Computed values

Q: What does r²SCAN give for hydrogen at the coincidence-lattice interface of molybdenum (110) with the oxygen-terminated (0001) face of α-quartz SiO₂ (minimum-energy site, areal solute density 1/1.19 nm⁻², commensurate 17:6 surface cells, θ = 4.7°, ε(SiO₂) = -0.9%, -4.3%) (remark: an idealized interface, with no sites tried inside the SiO2; the partner has distorted)?
A: The r_min(H–Mo) measured from the solute is 1.82 angstrom, the r_min(H–O) measured from the solute is 2.41 angstrom, the Bader charge of solute H is -0.36 e and the Voronoi atomic volume of segregated H is 13.5 Å³.